DFT (r2SCAN) run on α-aluminum(III) oxide (space group R3̄c), Y substitutional on Al complexed with a Zn substitutional on Al, charge -1, atom: O with 2 Al at 1.75 to 1.83 Å, 1 Y at 2.04 Å and 1 Zn at 2.18 Å, 2.0 Å from the defect finished: ground-state Bader charge of O = -1.55 e, shift in the QTAIM atomic charge of O from its value in the defect-free crystal = 0.13 e
rev-vdW-DF2 run on bilayer with ZrS₂ below and HfSSe above, AbC BaC stacking, HfSSe layered Se-Hf-S from the bottom, sites labeled bottom to top, uppercase for anions and lowercase for cations, strained to the same lattice parameter (remark: not checked against measurements) finished: ΔV (top vacuum − bottom vacuum) = -28.6 mV, interlayer shear frequency ωS in the rigid-layer model = 14.1 cm^-1, wavenumber of the rigid-layer breathing mode = 34.1 cm^-1
harmonic transition-state theory on RPBE//rev-vdW-DF2 run on the reaction Ir(Cp)* → Ir(cyclo[CCHCHCHCH])* + H* on Ir(211) (remark: an adsorbate's ring lies on the surface, and has nearly left its metal) finished: log10 kb (s⁻¹ per site, unit coverages) at 300 °C = 6.7
DFT (r2SCAN) run on monoclinic zirconium(IV) oxide (space group P2₁/c), Mn substitutional on Zr, net magnetization 4 μB (q = -1), 5 μB (q = -2) (remark: such barriers missed their lab check, and real ones can be far lower) finished: Marcus electron-capture barrier, q = -1 = 0.04 eV
r2SCAN + harmonic transition-state theory run on TaN (space group P-62m), Br migration by the interstitial mechanism, at rest Br takes a site of N and pushes that atom out, in the slowest direction, within the (001) plane (remark: not checked against measurements; the small cell strains the interstitial, raising its energy; the small cell strains the saddle, raising its energy; one saddle of the network is mostly a move of host atoms, with an assumed prefactor; a lower path may have been missed; most of the impurity would be trapped at vacancies, so a measured diffusivity would be lower) finished: log10 of the diffusion coefficient in m²/s at 100 °C = -71.4, log10 of the diffusion coefficient in m²/s at 400 °C = -42.2, log10 of the diffusion coefficient in m²/s at 800 °C = -28.6, diffusion Ea (local Arrhenius slope, 400 °C) = 4.86 eV, log10 of the diffusion pre-exponential factor D0 (m²/s) at 400 °C = -5.8
r2SCAN on HSE06 geometries run on h-boron nitride, Mg substitutional on B complexed with a H interstitial defect, at the measured lattice, charge +1, spin 1/2, about C1 symmetry, nucleus: N with 3 B at 1.44 to 1.45 Å, 2.42 Å from the atom with the most spin finished: ¹⁴N nuclear quadrupole coupling constant = 0.32 MHz, Voronoi spin population of the atom = 0.043 electrons
DFT (r2SCAN) run on magnesium-containing Σ = 7 (321)[1̄11] symmetrical tilt boundary in body-centred cubic Mo, substituted for Mo, areal solute concentration 1.08 atoms/nm² finished: minimum Mg-Mo distance = 2.78 Å, QTAIM (Bader) atomic charge of the Mg solute = 1.56 e, expansion normal to the boundary relative to the clean boundary = 0.02 Å
rev-vdW-DF2 run on surface reaction CH₃CH₂OH_ads → CH₃CHOH_ads + H_ads on Ru(0001) with 2.9 × 10¹⁴ cm⁻² of preadsorbed CH₂CHCH₂, slab cell with a surface area of 1.02 nm² finished: dTS(C-H), breaking bond = 1.51 Å, magnitude of the imaginary frequency at the transition state in the rigid-slab approximation = 924 cm^-1, net charge on the adsorbate at the saddle point (Bader partitioning) = -0.17 e, ΔE_ZPE‡ for the forward reaction = -0.15 eV
DFT (r2SCAN) run on Al₃Ni₂ (space group P3̄m1), vacancy-mediated migration of Ca, substitutional on the Ni site, paired with V_Ni (remark: not checked against measurements; the host rearranges differently round the pair and the lone vacancy; in the lowest pair an atom of Al has filled the Ni vacancy and left its own site empty) finished: solute–vacancy binding energy (positive = attractive) = 2.75 eV
RPBE//rev-vdW-DF2 run on the reaction HCOOH* → CHOH* + O* on Rh(211) precovered with 2.8 CH2CHCH2 per nm², 1.07 nm² cell (remark: the barrier may be too high, as the path starts above the reactants' lowest state; the layer rearranges into a higher form than its reference, and a lower one may exist; the reactant is unbound in this method, so this means little) finished: activation energy (Ea) relative to the adsorbed reactant state = 1.55 eV
r2SCAN+rVV10 run on hydroxylated monoclinic HfO2(-111), with 2.3 terminal OH and 2.3 bridging OH per nm², C atom (in C9H17N2Zr; bonded to H, 2 C and Zr; one of 5 alike) of the adsorbed product of the step O-H* + ZrCp(NMe2)3 → O-Zr(C5H5)(NMe2)2* + HNMe2, coverage 0.76 per nm² (remark: the product may have lower forms) finished: bonded C–H distance = 1.08 Å, d_min(C–C) = 1.41 Å, largest bond length d(C–C) = 1.42 Å, bonded C–Zr distance = 2.61 Å, vertical position with respect to the top non-H surface atom prior to adsorption = 3.0 Å
PBEsol on rescaled r2SCAN geometries run on Ru₂Si (space group Pnma), isolated [010] nanowire with a diameter of 0.93 nm, made, 21 atoms/cell, cell formula Ru₁₄Si₇ (remark: functionals differ widely on its moments) finished: density of states at the Fermi level = 0.758 states/(eV atom)
HSE06 on r2SCAN geometries run on amorphous oxide of Ga and Zn in the atomic ratio 1:2, H atom (neighbours Ga at 1.54 Å (which has 3 O); nearest O at 2.68 and 2.71 Å) at an O vacancy holding one H (charge -1; as H on metal; the missing O was bonded to 1 Ga and 3 Zn; nearest metals Zn at 1.8 Å, Zn at 1.9 Å, Zn at 1.9 Å, Ga at 2.3 Å and Zn at 3.2 Å) (remark: such values missed their lab check, which had only other elements; a learned potential made the glass; metals trap two of the electrons, and in HSE06 such forms are almost never as stable as charge +1) finished: ²H NMR quadrupolar coupling parameter C_Q = 0.081 MHz, asymmetry parameter of the nuclear quadrupole interaction = 0.04
RPBE//rev-vdW-DF2 run on SiH3Cl adsorbed on Ni/Si-terminated NiSi(111) precovered with 1.9 (EtCp) per nm², 1.54 nm² cell (remark: the same calculation in rev-vdW-DF2 missed its lab check on clean surfaces; an adsorbed state may be short-lived) finished: energy of adsorption (negative = exothermic) = 0.30 eV
HSE06-D3(BJ) on r2SCAN+rVV10 geometries run on vertically stacked bilayer of ZrSSe over SnSe₂ (ZrSSe ordered Se-Zr-S from below) at the midway point between AbC AcB and AbC BaC stacking, sites labeled bottom to top, uppercase for anions and lowercase for cations, strained to the same lattice parameter (remark: not checked against measurements) finished: ΔV (top vacuum − bottom vacuum) = 57.5 mV
optB86b-vdW on r2SCAN geometries run on niobium(III) nitride (space group P6̄m2), Pd substitutional on N, chemical potentials bounded by the elemental phases or spontaneous vacancy formation, competing compounds not considered (remark: not checked against measurements) finished: defect formation energy of dissolved Pd, Nb-rich chemical potentials, bulk Pd reference = 6.50 eV, defect formation energy of dissolved Pd, N-rich chemical potentials, bulk Pd reference = 9.17 eV
optB86b-vdW on r2SCAN geometries run on rhenium (space group P6₃/mmc), substitutional Hf impurity (remark: not checked against measurements) finished: solution energy of Hf relative to bulk Hf = 0.77 eV
detailed balance with unit sticking on RPBE//rev-vdW-DF2 run on Si-terminated HfSi(210) (lattice constants b < c < a) with adsorbed CH₃OH (remark: the same calculation in rev-vdW-DF2 missed its lab check on binding energies) finished: log₁₀ of the desorption rate coefficient in s⁻¹ at 200 °C = 10.3, log₁₀ of the desorption rate coefficient in s⁻¹ at 300 °C = 11.2, log₁₀ of the desorption rate coefficient in s⁻¹ at 400 °C = 11.9
r2SCAN on r2SCAN+rVV10 geometries run on hexagonal 2H-MoTe₂ (P63/mmc) with Mo sites 4.17% occupied by Tc (5.4×10²⁰ dopants/cm³), bulk, neutral dopants in a periodic supercell, pristine r2SCAN+rVV10 lattice constants, C2v site symmetry, SOC neglected (remark: not checked against measurements; another form is close in energy, and other methods may prefer it) finished: doped-to-undoped conduction band velocity ratio at the filling level for one electron per dopant, corrected for supercell band folding = 0.91, Bloch spectral weight of the unfolded CB where EF would lie if each dopant donated one electron = 78 %, fraction of conduction-band weight on technetium at the level one electron per dopant would fill to = 10 %, contribution of the replaced host atom to the conduction band before doping, at the Fermi level for one electron per dopant = 3.1 %
HSE06 on r2SCAN geometries run on amorphous oxide with a metal composition of In:Ga:Zn = 2:1:1, Ga atom (bonded to 4 O and 1 H; to 5 O without the defect; 1.77 Å from the defect) at an O vacancy holding one H (charge +1; as H on metal; the missing O was bonded to 1 In, 2 Ga and 1 Zn; nearest metals Ga at 1.8 Å, Zn at 1.8 Å, In at 2.2 Å, Ga at 2.9 Å and In at 3.7 Å) (remark: such values missed their lab check; a learned potential made the glass) finished: ⁷¹Ga NMR quadrupolar coupling parameter C_Q = 33.8 MHz
HSE06 on r2SCAN geometries run on amorphous oxide with a metal composition of In:Ga:Zn = 1:3:6, metal atom (of those within 4 Å) whose 1s level changes most at an O vacancy (charge +2) (remark: such values missed their lab check; a learned potential made the glass; some sites aren't minima in HSE06; some sites include a lasting rearrangement of the glass) finished: mean abs(C_Q) of ⁶⁷Zn for 24 sites with Zn as that atom = 45.1 MHz, lower end of the range of ⁶⁷Zn C_Q magnitudes across 24 sites occupied by zinc = 13.1 MHz, unsigned ⁶⁷Zn QCC (C_Q), max. over 24 Zn sites = 59.2 MHz, 1σ spread in the magnitude of C_Q(⁶⁷Zn) across 24 Zn sites = 14.4 MHz, mean ⁶⁷Zn abs(C_Q), 17 sites bonded to 3 O = 53.3 MHz, mean ⁶⁷Zn abs(C_Q), 7 sites bonded to 4 O = 25.3 MHz
r2SCAN with HSE06 band edges run on ordered Hf₀.₅Zr₀.₅O₂ (space group P2₁), Re substitutional on Zr, ordered phase of the alloy finished: E_ZPL (hole capture, initial charge 0) = 3.07 eV, reorganisation energy λ for hole capture by a centre of charge 0 = 1.22 eV, mean phonon energy of the q → q + 1 hole-capture transition with q = 0 = 59 meV, lower bound on the electron–phonon coupling strength (Huang–Rhys S) for hole capture at defect charge 0 = 20.7, classical hole capture barrier from the configuration coordinate diagram (initial charge 0) = 0.71 eV, photoluminescence linewidth at 300 K for recombination of a valence-band hole with the defect in charge state 0 = 0.70 eV
harmonic transition-state theory on r2SCAN+rVV10//rev-vdW-DF2 run on the reaction CH3N* → CH2N* + H* on Sc/Si-terminated ScSi(010) (axes c < a < b) (remark: the same calculation in rev-vdW-DF2 missed its lab check on barriers) finished: decadic logarithm of the forward rate coefficient in s⁻¹ at 200 °C = 6.7, decadic logarithm of the forward rate coefficient in s⁻¹ at 300 °C = 7.8, decadic logarithm of the forward rate coefficient in s⁻¹ at 400 °C = 8.6, log10 kb (s⁻¹ per site, unit coverages) at 300 °C = 6.0
DFT-LDA run on Pca2₁ HfO₂ with 12.5% Ce on the cation sites, film orientation (111), biaxial strain -2%, one Hf₂₈Ce₄O₆₄ SQS, switching path: uniform, via tetragonal (remark: not checked against measurements; the tetragonal structure is distorted) finished: energy barrier for polarization reversal = 46.7 meV per formula unit, energy of the polarization-reversed state with respect to the starting state, for a fixed dopant arrangement = 12.4 meV per formula unit, ½ΔP on switching, c-axis component = 53.8 μC cm⁻²